Calculated properties

When MnMg5Se6 (C2/m) is calculated with r²SCAN, the square root of the a-axis mean-square displacement of Mg at 298 K is 0.106 Å, the square root of the b-axis mean-square displacement of Mg at 298 K is 0.106 Å, the rms vibrational amplitude of magnesium in the c direction at 298 K is 0.107 Å, the square root of the a-axis mean-square displacement of Mn at 298 K is 0.108 Å, the square root of the b-axis mean-square displacement of Mn at 298 K is 0.108 Å and the rms vibrational amplitude of manganese in the c direction at 298 K is 0.109 Å.

We ran r²SCAN on Al2AuCuSe4 (I-42m) and found that its rms vibrational amplitude of selenium in the c direction at 298 K is 0.114 Å and its root-mean-square displacement of selenium perpendicular to the c axis at 298 K is 0.145 Å.